Simulation summary

trigonal Hf₃ZrSe₄Te₄ (space group P3m1, No. 156), antimony on the tellurium site (Sb_Te) (site 2 of 4), 1 out of 12 | optB88-vdW | near-Fermi-level density of states (DOS, window half-width ≈ 0.4 eV) 0.277 states/eV per atom
trigonal EuMn₂As₂ (space group P3̄m1, No. 164), neutral interstitial boron (Bᵢ), 30 atoms per supercell | PBEsol | near-Fermi-level density of states (DOS, window half-width ≈ 0.4 eV) 1.492 states/eV per atom | total spin magnetic moment of the cell 0.000 μB | highest spin magnetic moment among all atomic sites 6.705 μB
cubic Ga₄AsBi₃ (space group P4̄3m, No. 215) | HSE06 | near-Fermi-level density of states (DOS, window half-width ≈ 0.4 eV) 0.037 states/eV per atom
trigonal Sr₃TaTi₂O₉ (space group P3̄m1, No. 164), neutral oxygen vacancy (V_O) (next to 2 Ti), 30 atoms per supercell | SOGGA | near-Fermi-level density of states (DOS, window half-width ≈ 0.4 eV) 0.309 states/eV per atom
tetragonal Sc₄AuZn₃ (space group P4/mmm, No. 123), magnesium on the zinc site (Mg_Zn) (site 3 of 3), 1 out of 12 | r2SCAN | near-Fermi-level density of states (DOS, window half-width ≈ 0.4 eV) 0.676 states/eV per atom
tetragonal MgCu₂SnSe₄ (space group P4̄2m, No. 111) | r2SCAN (remark: doubtful: the average over energy may be far from the value at the Fermi level itself, and can even change the other way) | near-Fermi-level density of states (DOS, window half-width ≈ 0.4 eV) 0.206 states/eV per atom
AgPd5Al9 (space group R3) | TM | near-Fermi-level density of states (DOS, window half-width ≈ 0.4 eV) 0.228 states/eV per atom
monoclinic Pd₅Se₂ (space group C2/c, No. 15) | optB88-vdW | near-Fermi-level density of states (DOS, window half-width ≈ 0.4 eV) 0.669 states/eV per atom
Heusler VNi₂Al, mercury on the aluminum site (Hg_Al), 1 out of 8 | r²SCAN+SOC | near-Fermi-level density of states (DOS, window half-width ≈ 0.4 eV) 0.905 states/eV per atom
monoclinic Y₆As₃TeS₂ (space group C2/m, No. 12), neutral arsenic vacancy (V_As) (site 1 of 2), 36 atoms per supercell | SOGGA | near-Fermi-level density of states (DOS, window half-width ≈ 0.4 eV) 0.395 states/eV per atom
orthorhombic NiSi (space group Pmmn, No. 59) | PBEsol | near-Fermi-level density of states (DOS, window half-width ≈ 0.4 eV) 0.278 states/eV per atom
Hf3C2Si (space group P63/mmc), Nb substituting for Hf (3-fold site), 1 in 18 | r²SCAN+D3(BJ) | near-Fermi-level density of states (DOS, window half-width ≈ 0.4 eV) 0.267 states/eV per atom